Relaxed structures from a DFT study of interstitial Ni at the Ga core of the perfect 60° dislocation in GaP (F-43m)

They can include metastable forms and reference structures, such as a clean host or a free molecule. Learned potentials proposed many of the starting structures, and made any amorphous part.

The defect in the dipole's cell (Ga288NiP288, charge -1, net moment 1 μB), relaxed in r2SCAN:
577
Lattice="18.2202 -18.9769 -0.8794 21.7806 18.9769 0.4988 0 0 15.4207" pbc="T T T"
P 23.862 -0.402 -0.197
P 22.124 -3.559 0.005
Ga 17.615 -2.768 -0.014
Ga 24.341 -2.744 0.014
P 20.068 -6.72 0.145
Ga 22.286 -5.927 0.127
P 15.467 -3.608 0.068
P 19.862 -16.211 0.186
Ga 15.522 -15.416 0.242
Ga 22.148 -15.414 0.187
P 22.303 -13.04 0.216
Ga 24.575 -12.277 0.234
Ga 17.872 -12.249 0.242
P 17.909 -9.887 0.244
P 24.623 -9.879 0.213
Ga 20.124 -9.086 0.202
P 26.881 -6.645 0.191
Ga 15.633 -5.955 0.202
P 29.172 -3.292 0.173
P 15.66 -13.057 0.299
Ga 26.877 -9.068 0.253
Ga 29.135 -5.75 0.252
P 10.658 -0.663 0.267
Ga 13.525 -9.123 0.357
P 13.469 -6.795 0.358
Ga 11.183 -2.933 0.384
P 11.33 -9.899 0.479
Ga 31.643 -2.666 0.451
Ga 9.105 -6.138 0.586
P 32.413 -0.381 0.636
P 38.912 -0.421 0.616
Ga 34.679 0.42 0.64
P 6.883 -6.792 0.691
P 9.094 -3.849 0.706
Ga 4.984 -2.754 0.84
Ni 29.334 0.732 0.815
P 35.088 2.764 0.801
Ga 33.119 6.764 0.922
P 5.524 -0.434 1.033
Ga 7.872 0.295 1.043
Ga 1.187 0.419 1
Ga 30.888 3.822 0.96
P 30.892 6.117 1.02
P 8.491 2.629 1.106
P 28.808 2.863 1.103
Ga 28.667 9.871 1.123
Ga 10.911 3.319 1.232
P 10.881 5.776 1.213
Ga 26.5 6.801 1.211
P 13.132 9.088 1.234
P 26.46 9.126 1.222
P 24.338 5.939 1.312
Ga 13.126 6.662 1.284
P 19.874 9.076 1.33
Ga 15.389 9.877 1.302
Ga 22.092 9.88 1.307
P 22.147 12.242 1.333
P 15.451 12.269 1.303
Ga 17.724 13.033 1.346
Ga 24.363 13.06 1.295
P 15.62 2.727 1.413
Ga 17.836 3.541 1.444
Ga 24.478 3.583 1.379
P 17.693 5.913 1.361
Ga 19.913 6.709 1.359
P 17.926 15.401 1.399
P 24.535 15.418 1.372
Ga 20.212 16.213 1.411
P 13.859 -0.514 1.499
P 22.317 2.752 1.461
Ga 16.008 0.368 1.596
P 20.515 -0.423 1.681
P 27.338 -0.268 1.681
Ga 22.683 0.403 1.676
P 18.754 -3.573 1.935
Ga 20.942 -2.769 1.902
P 25.58 -3.493 1.98
Ga 14.343 -2.814 1.977
Ga 27.832 -2.612 2.023
Ga 18.798 -15.407 2.124
Ga 21.198 -12.244 2.144
P 21.246 -9.872 2.132
Ga 23.487 -9.083 2.131
P 16.744 -6.742 2.129
P 23.452 -6.701 2.069
Ga 18.934 -5.933 2.064
Ga 25.69 -5.879 2.095
P 16.557 -16.231 2.157
P 18.959 -13.042 2.163
Ga 14.605 -12.238 2.241
P 27.998 -9.912 2.199
Ga 16.811 -9.094 2.176
P 30.264 -6.606 2.214
P 14.617 -9.899 2.27
Ga 12.368 -6.038 2.303
Ga 32.558 -5.886 2.349
P 12.254 -3.718 2.29
Ga 10.222 -9.17 2.429
P 32.727 -3.503 2.396
P 10.199 -6.863 2.487
Ga 35.077 -2.754 2.453
Ga 31.511 0.728 2.476
Ga 5.843 -5.975 2.643
P 35.638 -0.427 2.572
Ga 37.903 0.4 2.563
P 5.93 -3.636 2.743
Ga 8.142 -2.976 2.673
Ga 34.116 3.651 2.749
P 31.918 2.992 2.845
P 34.185 5.977 2.826
P 2.215 -0.402 2.926
P 8.761 -0.709 2.996
Ga 4.505 0.408 2.958
P 5.016 2.748 2.993
Ga 7.367 3.474 3.029
Ga 27.706 3.669 3.041
P 7.468 5.873 3.049
Ga 29.791 6.82 2.972
P 29.769 9.131 3.028
Ga 29.193 0.39 3.116
P 27.615 6.006 3.09
Ga 9.752 6.631 3.12
Ga 12.008 9.935 3.142
P 12.171 2.61 3.198
P 14.303 5.888 3.234
Ga 23.232 6.728 3.241
P 16.519 9.079 3.239
P 23.185 9.085 3.227
Ga 25.378 9.907 3.162
P 25.412 12.248 3.208
Ga 12.616 0.238 3.317
P 25.59 2.773 3.298
Ga 14.407 3.495 3.301
P 21.037 5.919 3.291
Ga 16.542 6.696 3.276
Ga 18.76 9.866 3.258
P 18.825 12.237 3.272
Ga 21.066 13.04 3.27
P 21.264 15.404 3.332
Ga 23.512 16.235 3.315
P 18.999 2.747 3.395
Ga 21.189 3.556 3.372
P 17.186 -0.429 3.57
P 23.839 -0.42 3.625
Ga 19.361 0.391 3.572
Ga 25.998 0.427 3.558
Ga 17.614 -2.77 3.841
P 15.465 -3.61 3.923
P 22.114 -3.569 3.858
Ga 24.328 -2.756 3.864
P 19.863 -16.211 4.044
Ga 22.149 -15.413 4.044
P 20.064 -6.726 3.999
P 26.882 -6.638 4.047
Ga 22.281 -5.935 3.981
P 29.173 -3.253 4.031
Ga 15.51 -15.421 4.097
P 22.304 -13.039 4.072
Ga 17.868 -12.252 4.098
Ga 24.576 -12.275 4.09
P 17.906 -9.891 4.099
P 24.625 -9.877 4.068
Ga 20.121 -9.091 4.058
Ga 26.879 -9.062 4.108
Ga 15.631 -5.958 4.057
Ga 29.133 -5.724 4.11
P 10.659 -0.664 4.12
P 15.656 -13.061 4.154
Ga 13.52 -9.129 4.212
P 13.466 -6.799 4.214
Ga 11.182 -2.934 4.239
P 11.324 -9.909 4.334
Ga 31.655 -2.581 4.303
Ga 9.104 -6.14 4.44
P 6.882 -6.794 4.545
P 38.917 -0.424 4.489
P 32.32 -0.271 4.47
Ga 34.601 0.415 4.497
P 9.094 -3.851 4.56
Ga 4.982 -2.754 4.696
P 35.076 2.754 4.652
Ga 30.878 3.777 4.819
Ga 33.11 6.753 4.775
P 5.522 -0.434 4.89
Ga 7.87 0.295 4.899
Ga 1.189 0.419 4.864
P 30.887 6.082 4.871
P 8.491 2.629 4.962
P 28.719 2.988 5.017
Ga 26.509 6.772 5.034
Ga 28.665 9.868 4.976
Ga 10.912 3.319 5.088
P 10.881 5.776 5.068
Ga 13.126 6.662 5.139
P 13.132 9.089 5.089
P 26.464 9.105 5.063
Ga 24.476 3.576 5.214
P 17.694 5.913 5.217
P 24.34 5.932 5.159
Ga 19.914 6.709 5.214
P 19.874 9.077 5.186
Ga 15.389 9.878 5.159
Ga 22.092 9.879 5.161
P 22.146 12.243 5.189
P 15.452 12.269 5.162
Ga 17.724 13.035 5.204
Ga 24.363 13.06 5.152
P 24.534 15.417 5.229
P 15.621 2.727 5.269
P 22.315 2.746 5.312
Ga 17.837 3.541 5.299
P 17.923 15.403 5.262
Ga 20.209 16.212 5.27
P 13.859 -0.515 5.354
P 20.519 -0.425 5.535
Ga 16.008 0.367 5.451
Ga 22.692 0.398 5.521
Ga 29.066 0.711 5.538
P 27.046 -0.346 5.627
P 18.752 -3.577 5.79
P 25.558 -3.52 5.835
Ga 14.343 -2.814 5.832
Ga 20.939 -2.773 5.756
P 23.441 -6.714 5.925
Ga 18.931 -5.937 5.919
Ga 27.8 -2.62 5.881
P 16.548 -16.234 6.012
Ga 18.791 -15.41 5.979
P 18.955 -13.046 6.018
Ga 21.194 -12.249 6
P 21.241 -9.878 5.988
Ga 16.804 -9.101 6.031
Ga 23.481 -9.092 5.986
P 16.741 -6.748 5.984
Ga 25.675 -5.895 5.95
Ga 14.59 -12.253 6.094
P 14.61 -9.911 6.124
P 27.998 -9.911 6.053
P 30.265 -6.603 6.064
P 12.254 -3.718 6.144
Ga 12.368 -6.038 6.157
Ga 32.554 -5.869 6.198
P 32.717 -3.481 6.244
Ga 10.223 -9.169 6.283
P 10.199 -6.863 6.341
Ga 35.066 -2.746 6.313
P 35.599 -0.417 6.427
Ga 37.875 0.399 6.422
Ga 31.304 0.648 6.438
Ga 5.844 -5.978 6.497
Ga 8.143 -2.978 6.527
P 5.932 -3.639 6.597
Ga 34.078 3.619 6.594
P 31.88 2.922 6.706
P 34.168 5.953 6.679
P 8.763 -0.71 6.85
P 2.212 -0.402 6.789
Ga 4.503 0.408 6.817
P 5.016 2.748 6.85
Ga 29.795 6.818 6.823
Ga 7.367 3.474 6.884
Ga 27.635 3.757 6.939
P 7.468 5.873 6.904
P 29.771 9.13 6.881
P 27.595 6.07 6.969
Ga 9.752 6.632 6.974
Ga 12.008 9.937 6.994
Ga 25.385 9.89 7.01
P 12.172 2.61 7.053
P 14.303 5.888 7.089
P 21.04 5.917 7.145
Ga 16.543 6.697 7.132
Ga 23.236 6.725 7.092
P 16.519 9.08 7.095
P 23.187 9.082 7.079
Ga 18.76 9.867 7.114
P 18.824 12.239 7.13
P 25.415 12.236 7.059
Ga 21.065 13.039 7.126
Ga 12.618 0.238 7.172
P 19.001 2.746 7.25
P 25.554 2.798 7.17
Ga 14.408 3.495 7.157
Ga 21.192 3.554 7.226
P 21.261 15.403 7.191
Ga 23.509 16.236 7.171
P 17.188 -0.429 7.425
Ga 19.363 0.39 7.426
P 23.793 -0.42 7.514
Ga 25.918 0.467 7.474
P 22.109 -3.571 7.715
Ga 17.614 -2.771 7.697
Ga 24.323 -2.756 7.717
Ga 22.277 -5.937 7.836
P 15.465 -3.611 7.778
P 19.858 -16.213 7.9
Ga 15.497 -15.425 7.948
Ga 22.146 -15.415 7.9
P 22.301 -13.042 7.927
Ga 24.574 -12.278 7.945
P 24.622 -9.881 7.924
Ga 20.118 -9.094 7.912
P 20.061 -6.728 7.855
P 26.877 -6.647 7.9
Ga 15.631 -5.959 7.912
P 29.159 -3.285 7.876
P 15.648 -13.065 8.008
Ga 17.862 -12.256 7.952
P 17.902 -9.894 7.954
Ga 26.876 -9.069 7.963
Ga 29.13 -5.742 7.961
P 10.66 -0.664 7.975
Ga 13.522 -9.128 8.066
P 13.467 -6.799 8.068
Ga 11.184 -2.934 8.094
P 11.326 -9.906 8.188
Ga 31.623 -2.62 8.166
Ga 9.105 -6.14 8.296
P 38.891 -0.421 8.35
Ga 34.55 0.415 8.35
P 6.884 -6.795 8.401
P 9.095 -3.851 8.415
P 32.246 -0.305 8.356
Ga 4.984 -2.755 8.549
P 35.057 2.751 8.504
Ga 33.114 6.756 8.626
P 5.528 -0.435 8.743
Ga 1.174 0.418 8.722
Ga 30.897 3.793 8.662
P 30.892 6.093 8.727
Ga 7.874 0.295 8.752
P 8.493 2.629 8.816
P 28.729 3.027 8.848
Ga 28.668 9.866 8.832
Ga 10.912 3.32 8.942
P 10.882 5.777 8.922
Ga 26.5 6.794 8.92
P 13.132 9.09 8.942
P 26.462 9.12 8.932
P 24.334 5.946 9.025
Ga 13.126 6.663 8.993
P 19.876 9.075 9.04
Ga 15.387 9.885 9.012
Ga 22.094 9.877 9.014
P 22.149 12.239 9.041
P 15.447 12.28 9.015
Ga 24.365 13.056 9.001
P 15.623 2.727 9.124
Ga 24.461 3.596 9.088
P 17.696 5.912 9.071
Ga 19.915 6.707 9.068
Ga 17.721 13.039 9.06
P 17.915 15.408 9.12
P 24.538 15.414 9.08
Ga 20.202 16.213 9.128
P 13.861 -0.514 9.21
P 22.308 2.751 9.177
Ga 17.84 3.54 9.155
Ga 16.011 0.367 9.307
P 20.501 -0.427 9.403
P 27.141 -0.341 9.412
Ga 22.663 0.401 9.397
P 18.751 -3.577 9.647
Ga 20.937 -2.773 9.614
Ga 29.059 0.867 9.581
P 25.565 -3.512 9.688
Ga 14.344 -2.814 9.688
Ga 27.82 -2.648 9.732
Ga 18.785 -15.411 9.832
P 21.241 -9.877 9.842
Ga 23.482 -9.091 9.841
P 16.741 -6.747 9.84
P 23.444 -6.71 9.779
Ga 18.93 -5.937 9.775
Ga 25.68 -5.894 9.803
P 16.538 -16.236 9.864
P 18.951 -13.046 9.872
Ga 21.192 -12.249 9.854
P 27.997 -9.915 9.909
Ga 16.805 -9.1 9.886
P 30.263 -6.611 9.919
Ga 14.592 -12.249 9.95
P 14.611 -9.908 9.98
Ga 12.37 -6.038 10.013
P 12.254 -3.718 10
Ga 10.225 -9.169 10.139
Ga 32.551 -5.873 10.06
P 32.702 -3.484 10.112
P 10.2 -6.863 10.197
Ga 35.05 -2.747 10.171
P 35.535 -0.409 10.295
Ga 37.839 0.4 10.282
Ga 31.327 0.673 10.328
Ga 5.844 -5.975 10.351
Ga 8.144 -2.976 10.382
P 5.933 -3.636 10.452
Ga 34.088 3.631 10.451
P 34.17 5.961 10.535
P 2.22 -0.406 10.634
P 31.889 2.943 10.562
P 8.763 -0.709 10.705
Ga 4.509 0.407 10.667
P 5.017 2.747 10.703
Ga 7.368 3.473 10.738
Ga 29.803 6.818 10.683
P 29.773 9.13 10.738
Ga 27.664 3.732 10.828
P 7.468 5.872 10.759
P 27.609 6.052 10.834
Ga 9.752 6.629 10.83
Ga 12.008 9.931 10.85
P 12.172 2.611 10.908
P 14.303 5.888 10.943
P 16.519 9.079 10.946
P 23.185 9.088 10.938
Ga 25.379 9.908 10.871
P 25.413 12.249 10.916
Ga 12.617 0.239 11.027
P 25.57 2.8 11.022
Ga 14.408 3.496 11.011
P 21.037 5.92 11.004
Ga 16.543 6.696 10.984
Ga 23.23 6.733 10.955
Ga 18.761 9.865 10.966
P 18.826 12.236 10.98
Ga 21.068 13.036 10.978
P 21.266 15.399 11.04
Ga 23.514 16.232 11.022
P 19.001 2.748 11.11
Ga 21.191 3.558 11.09
P 17.185 -0.428 11.286
Ga 19.358 0.393 11.293
Ga 25.982 0.476 11.298
P 23.844 -0.413 11.35
P 15.466 -3.61 11.634
P 22.117 -3.565 11.57
Ga 17.615 -2.769 11.553
Ga 24.334 -2.754 11.575
P 19.86 -16.213 11.75
P 20.064 -6.724 11.71
Ga 22.281 -5.933 11.691
P 29.154 -3.299 11.737
Ga 15.502 -15.424 11.804
Ga 22.147 -15.415 11.752
P 22.301 -13.041 11.781
Ga 17.864 -12.254 11.807
Ga 24.574 -12.279 11.8
P 17.905 -9.892 11.809
P 24.621 -9.881 11.778
Ga 20.12 -9.091 11.768
Ga 26.875 -9.071 11.818
P 26.875 -6.649 11.756
Ga 15.632 -5.957 11.767
Ga 29.128 -5.755 11.817
P 10.66 -0.663 11.83
P 15.649 -13.063 11.864
Ga 13.522 -9.127 11.922
P 13.467 -6.798 11.924
Ga 11.184 -2.932 11.949
P 11.327 -9.907 12.045
Ga 31.594 -2.62 12.033
Ga 9.106 -6.137 12.15
P 38.911 -0.426 12.179
Ga 34.497 0.429 12.237
P 6.883 -6.789 12.255
P 9.095 -3.849 12.27
P 32.136 -0.28 12.289
Ga 4.985 -2.755 12.405
P 35.058 2.755 12.362
Ga 30.906 3.781 12.532
Ga 33.114 6.755 12.486
P 5.527 -0.435 12.598
Ga 7.874 0.295 12.608
Ga 1.187 0.417 12.563
P 30.893 6.085 12.587
P 8.492 2.629 12.672
P 28.757 2.976 12.746
Ga 28.668 9.874 12.684
Ga 10.912 3.319 12.798
P 10.881 5.776 12.778
Ga 13.126 6.66 12.848
Ga 26.499 6.804 12.767
P 13.133 9.086 12.797
P 26.461 9.129 12.782
P 17.693 5.914 12.927
P 24.338 5.946 12.878
Ga 19.912 6.71 12.926
P 19.874 9.077 12.896
Ga 15.389 9.875 12.865
Ga 22.092 9.88 12.873
P 22.147 12.242 12.898
P 15.453 12.266 12.864
Ga 17.725 13.032 12.91
Ga 24.364 13.06 12.861
P 24.537 15.417 12.937
P 15.62 2.728 12.98
P 22.324 2.753 13.032
Ga 17.835 3.543 13.011
Ga 24.481 3.594 12.953
P 17.922 15.4 12.963
Ga 20.209 16.208 12.976
P 13.857 -0.513 13.065
Ga 16.005 0.369 13.164
Ga 22.706 0.406 13.247
P 20.531 -0.419 13.254
P 27.137 -0.353 13.26
P 18.757 -3.571 13.502
P 25.57 -3.512 13.547
Ga 14.344 -2.812 13.543
Ga 20.945 -2.767 13.47
P 23.445 -6.707 13.635
Ga 18.935 -5.932 13.63
Ga 27.826 -2.652 13.597
P 16.551 -16.232 13.716
Ga 18.794 -15.408 13.685
P 18.956 -13.043 13.727
Ga 21.196 -12.247 13.709
P 21.243 -9.875 13.697
Ga 16.809 -9.095 13.742
Ga 23.483 -9.088 13.696
P 16.745 -6.742 13.695
Ga 25.682 -5.893 13.661
Ga 14.6 -12.242 13.807
P 14.615 -9.902 13.836
P 27.997 -9.915 13.764
P 30.266 -6.616 13.774
Ga 12.371 -6.034 13.868
Ga 32.558 -5.891 13.905
P 12.254 -3.715 13.855
P 32.722 -3.507 13.943
Ga 28.923 0.93 13.858
Ga 10.229 -9.162 13.994
Ga 35.071 -2.757 14.017
P 10.202 -6.857 14.052
P 35.61 -0.423 14.1
Ga 37.889 0.401 14.109
Ga 5.844 -5.976 14.208
Ga 8.143 -2.977 14.238
P 5.932 -3.637 14.308
Ga 31.354 0.722 14.344
Ga 34.119 3.643 14.314
P 31.921 2.982 14.438
P 34.179 5.971 14.394
P 2.217 -0.403 14.488
Ga 4.507 0.408 14.522
Ga 29.804 6.838 14.534
P 8.762 -0.709 14.561
P 5.016 2.748 14.557
Ga 7.367 3.473 14.593
P 7.467 5.872 14.614
P 29.775 9.146 14.59
Ga 27.7 3.791 14.706
P 27.606 6.095 14.683
Ga 9.752 6.629 14.685
Ga 12.009 9.928 14.705
Ga 25.38 9.903 14.728
P 12.17 2.611 14.764
P 14.302 5.888 14.799
Ga 16.541 6.696 14.841
Ga 23.233 6.73 14.811
P 16.518 9.079 14.803
P 23.185 9.086 14.793
Ga 18.76 9.865 14.823
P 18.825 12.236 14.836
P 25.413 12.246 14.773
Ga 21.067 13.038 14.835
Ga 12.615 0.239 14.883
P 25.603 2.817 14.88
Ga 14.406 3.496 14.867
Ga 21.192 3.557 14.942
P 21.038 5.919 14.857
P 21.265 15.402 14.895
Ga 23.513 16.235 14.878
P 19.001 2.749 14.961
P 17.188 -0.427 15.135
Ga 19.363 0.394 15.138
Ga 26.004 0.486 15.162
